{"compound": "Σ41 (443)[1-10] symmetric tilt grain boundary in bcc Ta", "method": "r²SCAN", "minimum Ta–Ta separation [Å]": 2.52}